Computed values

Q: What does r2SCAN give for KCaSb [F-43m]?
A: The calculated energy gap is 2.21 eV.

Q: What does r2SCAN+rVV10 give for trigonal Lu2O5RbSc [P3m1]?
A: The calculated energy gap is 3.20 eV.

Task: estimate the r2SCAN+rVV10 result for rhombohedral potassium yttrium carbonate [R-3].
Answer: calculated energy gap 5.01 eV

Task: estimate the HSE06 result for tetragonal ScTe2Tl [I4/mcm].
Answer: calculated energy gap 1.77 eV

Q: What does r2SCAN+rVV10 give for rhombohedral S2TiTl [R3m]?
A: The calculated energy gap is 0.00 eV.

Task: estimate the r2SCAN+D4 result for orthorhombic CCl6NSb [Cmc21].
Answer: calculated energy gap 2.49 eV

Task: estimate the r2SCAN+rVV10 result for rhombohedral MnRh2Se3Te [R-3m].
Answer: calculated energy gap 0.49 eV

Task: estimate the PBE result for PtB [I4/mmm].
Answer: calculated energy gap 0.00 eV